Calculations on ZrCp(NMe2)3 adsorbed on α-cristobalite SiO2(101) with 4.9 single silanols per nm² (coverage 0.61 per nm², reacted: ZrC11H24N3 (with H from the surface, on O)) with RPBE-D3//r2SCAN+rVV10 (remark: the same calculation in r2SCAN+rVV10 missed its lab check; other products may be lower) yield an E_ads for reactive adsorption from the gas phase (negative if exothermic) of -2.05 eV. Calculations on the Mn-H pair (Mn on Al's site and interstitial H) in Al [Fm-3m, cubic] (108-site supercell, pair separation 3.35 Å, 2 common host neighbors, H coordinated by 4 Al) with RPBE on rescaled r2SCAN geometries (remark: not checked against measurements; takes r2SCAN's k-mesh correction, which is too large for this functional) yield a binding energy (positive for attraction) of 0.024 eV. Calculations on the reaction Si2H6(g) → SiH3* + SiH3* (dissociative adsorption; SiH3 goes to the Si atom and SiH3 to the Ga atom) at the two atoms of one dimer (bare Si and bare Ga) on otherwise H-saturated Si(001)(2×1) (2.36 nm² surface cell) with transition-state theory on r2SCAN+rVV10 (remark: this method missed its lab check on barriers) yield a log10 k_ads→TS (k in s⁻¹) at 800 °C of 10.1 and a log10 k_ads→TS (k in s⁻¹) at 1000 °C of 10.4. Calculations on the band of the rock of CH3 bonded to N (the 2nd highest in wavenumber of 3 such; 2 modes per cell) at the reacting site after the step N-H* + SiMe2(NMe2)2 → N-SiMe(NMe2)2* + CH4 on β-Si3N4(0001) with NH2 and NH coverages of 6.0 and 6.0 nm⁻² (cell area 1.5 nm²) with rev-vdW-DF2 (remark: not checked against measurements; the product may have lower forms) yield an infrared intensity per cell for polarization perpendicular to the surface of 1.4 km/mol. With ωB97M-V/SMD//B3LYP-D4, we obtain for the aqueous oxidation of the Si-P bond of SiH2(OH)-PH2 (a cluster model of phosphorus-doped silicon) by H2O2 (3 additional explicit water molecules, 1 M etchant, stepwise oxidation) (remark: this method missed its lab check; leaves out a competing branch in which the oxidant splits) a gas-phase electronic energy term in the Gibbs free energy barrier ΔG‡ at 25 °C of -4.7 kJ/mol, a solvation part of ΔG_act (continuum model, T = 25 °C) of 55.3 kJ/mol, a ZPE correction to the activation free energy at 25 °C of 3.8 kJ/mol, a thermal enthalpy contribution to the Gibbs free energy of activation at 25 °C of -2.0 kJ/mol and a −TΔ‡S (25 °C) of 53.8 kJ/mol. Calculations on the aqueous cleavage of the Ge-O bond of Ge(OH)3-OGe(OH)3 (a cluster model of GeO2) by Cl⁻ (3 further explicit waters, etchant at 1 mol/L, associative path) with ωB97M-V/C-PCM//B3LYP-D4 (remark: this method missed its lab check) yield a largest free energy barrier at 25 °C measured from the reactants or any preceding minimum of 73.6 kJ/mol and a log10 of the Eyring rate constant per bond (s⁻¹) at 25 °C and 1 M etchant of -0.1. With RPBE + a wind-force scattering model, we obtain for the jump of one host Mo atom into a neighboring Mo vacancy in Mo1 Si2 [I4/mmm, tetragonal] (jump vector (0, -1, 0) in fractional coordinates, jump length 3.2 Å) (remark: the same calculation in r2SCAN missed its lab check; the scattering model may not suit this case; may be far off, as the crystal has few carriers; its sign is often wrong in transition metals) an electron-wind parameter K = ρZ_wind for I ∥ jump vector, counted negative when the wind drives the atom along the electron flow of -2404 μΩ cm. Calculations on the reaction O-H* + HfCp2Cl2 → O-Hf(C5H5)2Cl* + HCl (HfCp2Cl2 = dichlorobis(cyclopentadienyl)hafnium) at a full inhibitor layer of acetic acid (bound by AcOH + OH* → C2H3O2* + H2O; 6.7 per nm²), less one molecule per cell, on amorphous HfO2 with 6.7 OH/nm² (1.19 nm² supercell) with r2SCAN+rVV10 (remark: a surface atom is drawn up, over an unknown barrier; an unconfirmed saddle; one patch of a glass that a learned potential made) yield a dTS(H–Cl), reacting atoms of 1.30 Å, a dTS(Hf–O), reacting atoms of 1.97 Å, a dTS(O–H), reacting atoms of 2.31 Å and a dTS(Hf–Cl), reacting atoms of 3.98 Å.